DFT results

We ran vdW-DF-cx on a (110)-oriented surface of tetragonal Sc3Ru2Ni (P4/mmm) (6.7 Å film) and found that its work function is 4.23 eV.
When a (100)-oriented surface of tetragonal Ir4Ni5 (I4/mmm) (7.8 Å film) is calculated with r2SCAN+rVV10, the work function is 4.53 eV.